Calculated properties

DFT-HSE06 gives a neutral Co-on-Al antisite (next to 2 Al, 5 Co and 3 Cu) in Co2Cu2Al3 (space group Cm) (35-atom cell) an average DOS within approximately ±0.4 eV of the Fermi level of 0.207 states/eV per atom, a spin polarisation in the vicinity of the Fermi level of 0.33 %, a total spin moment m$_s$ of the cell of 17.36 μB and a highest spin magnetic moment among all atomic sites of 1.977 μB.

MS-PBEl predicts that B$_{\mathrm{N}}$ in antiperovskite Ni$_3$ZnN (1 in every 8 substituted) has an average DOS within approximately ±0.4 eV of the Fermi level of 0.681 states/eV per atom.

DFT-PBEsol predicts that Na$_2$Ba$_6$PN (space group P$\bar{3}$m1, no. 164) has an average DOS within approximately ±0.4 eV of the Fermi level of 0.973 states/eV per atom and a mixing enthalpy with respect to P63/mmc NaBa$_3$N and P63/mmc NaBa$_3$P of 26.26 meV per atom.

DFT-PBEsol predicts that BaYZn$_2$Ge$_2$ (space group P6$_3$/mmc, no. 194) has an average DOS within approximately ±0.4 eV of the Fermi level of 0.528 states/eV per atom.

r2SCAN+SOC gives La$_2$PdCu$_3$As$_4$ (space group P$\bar{4}$m2, no. 115) an average DOS within approximately ±0.4 eV of the Fermi level of 0.301 states/eV per atom.

DFT-PBEsol gives S$_{\mathrm{Se}}$ (3-fold site) in Cr$_4$SbSe$_8$ (space group R$\bar{3}$m, no. 166) (1 in every 16 substituted) an average DOS within approximately ±0.4 eV of the Fermi level of 0.446 states/eV per atom, a spin polarisation in the vicinity of the Fermi level of 88.32 %, a total spin moment m$_s$ of the cell of 22.07 μB and a highest spin magnetic moment among all atomic sites of 3.018 μB.

r2SCAN+SOC predicts that Zn$_{\mathrm{Ga}}$ (site 2 of 2) in SrPd$_2$Ga (space group C2/m, no. 12) (1 in every 9 substituted) has an average DOS within approximately ±0.4 eV of the Fermi level of 0.377 states/eV per atom.

SCAN predicts that Va$_{\mathrm{Si}}^{0}$ (next to 4 Mo, 5 Si and 1 W) in NbWMo$_2$Si$_8$ (space group I4/mmm, no. 139) (24 atoms/cell) has an average DOS within approximately ±0.4 eV of the Fermi level of 0.382 states/eV per atom.

DFT-HSE06 gives Fe$_{\mathrm{Ni}}$ (next to 3 B and 10 Ni) in trinickel boride (space group P1, no. 1) (1 in every 24 substituted) an average DOS within approximately ±0.4 eV of the Fermi level of 0.314 states/eV per atom, a spin polarisation in the vicinity of the Fermi level of -11.84 %, a total spin moment m$_s$ of the cell of 11.39 μB and a highest spin magnetic moment among all atomic sites of 3.228 μB.

r2SCAN+SOC gives ZrPdGe (space group P21/m) an average DOS within approximately ±0.4 eV of the Fermi level of 0.325 states/eV per atom.

DFT-HSE06 predicts that a neutral Au vacancy in AuCu3 (space group P63/mmc) (24-atom cell) has an average DOS within approximately ±0.4 eV of the Fermi level of 0.247 states/eV per atom.

DFT-HSE06 predicts that N$_{\mathrm{i}}^{0}$ in Ta$_3$TiC$_2$Sn$_2$ (space group P3m1, no. 156) (32 atoms/cell) has an average DOS within approximately ±0.4 eV of the Fermi level of 0.372 states/eV per atom.

DFT (LDA) predicts that Cu$_{\mathrm{Y}}^{0}$ (12-fold site) in Y$_5$AgCu$_2$ (space group I4/mcm, no. 140) (32 atoms/cell) has an average DOS within approximately ±0.4 eV of the Fermi level of 1.202 states/eV per atom.

SOGGA predicts that Ge$_{\mathrm{Si}}$ in SrZnSi (space group P6$_3$/mmc, no. 194) (1 in every 8 substituted) has an average DOS within approximately ±0.4 eV of the Fermi level of 0.303 states/eV per atom.

MS0 predicts that LiZrMn2Se6 (space group P-3m1) has an average DOS within approximately ±0.4 eV of the Fermi level of 0.287 states/eV per atom, a spin polarisation in the vicinity of the Fermi level of 90.52 % and a highest spin magnetic moment among all atomic sites of 3.699 μB.

HSE06+D3(BJ) gives S$_{\mathrm{Te}}$ (site 5 of 7) in HfZr$_3$SeTe$_7$ (space group Pm, no. 6) (1 in every 14 substituted) an average DOS within approximately ±0.4 eV of the Fermi level of 0.125 states/eV per atom.